Calculated properties

missing Si atom near the Al2O3/4H-SiC(0001) interface, 5.9 Å inside 4H-SiC from interface 1, where its Si face (0001) meets Al2O3, site bonded to 4 C; TASK (remark: one site in one model; the defect moves or rebonds away from this site; the same calculation in HSE06 missed its lab check); (+2/+1) charge transition level above the VBM of 4H-SiC: 1.08 eV; (+1/0) charge transition level above the VBM of 4H-SiC: 1.82 eV; (0/-1) charge transition level above the VBM of 4H-SiC: 1.02 eV
C vacancy near the nitrided SiO2/4H-SiC interfaces on both polar faces, 5.8 Å into the 4H-SiC from interface 2, the C face, (000-1), of 4H-SiC against nitrided SiO2, at a site bonded to 4 Si; r2SCAN (remark: one site in one model; the same calculation in HSE06 missed its lab check); (+2/+1) charge transition level above the VBM of 4H-SiC: 1.13 eV; (+1/0) charge transition level above the VBM of 4H-SiC: 1.38 eV; (0/-2) charge transition level above the VBM of 4H-SiC: 2.34 eV